{"formula": "3-layer stack of α-In2Se3 (fourfold side down) in AbBcA CaAbC BcCaB stacking", "case": "sites labeled bottom to top, uppercase for anions and lowercase for cations", "xc": "optB86b-vdW", "remark": "not checked against measurements; rough, as the gap is nearly or fully closed", "VB edge position relative to E_vac on the upper side [eV]": -6.441, "CBM energy referenced to the top-surface vacuum level [eV]": -6.518}
{"formula": "5-layer stack of H-MoTe2 in AbA BcB CaC AbA CaC stacking", "case": "sites labeled bottom to top, uppercase for anions and lowercase for cations", "xc": "optB86b-vdW", "remark": "not checked against measurements", "VB edge position relative to E_vac on the upper side [eV]": -4.939, "CBM energy referenced to the top-surface vacuum level [eV]": -4.141}
{"formula": "bilayer CdCl2 (parallel, AbC BcA stacking)", "case": "sites labeled bottom to top, uppercase for anions and lowercase for cations", "xc": "optB86b-vdW", "remark": "not checked against measurements", "VB edge position relative to E_vac on the upper side [eV]": -8.060, "CBM energy referenced to the top-surface vacuum level [eV]": -4.362}
{"formula": "untwisted (0°) GaS bilayer with AbbA BccB interlayer registry", "case": "biaxially strained by +4%, stacking written from the bottom layer up, anion sites capitalized", "xc": "HSE06 on r²SCAN+rVV10 geometries", "remark": "not checked against measurements", "E_VBM relative to the top-surface vacuum level, at k = Γ + 0.14(K − Γ) [eV]": -6.291, "VBM weight on layer 1 from the bottom [%]": 51, "VBM weight on layer 2 from the bottom [%]": 49, "E_CBM(Γ) − E_vac (top side) [eV]": -4.051, "contribution of layer 1 from the bottom to the conduction band minimum [%]": 47, "contribution of layer 2 from the bottom to the conduction band minimum [%]": 53}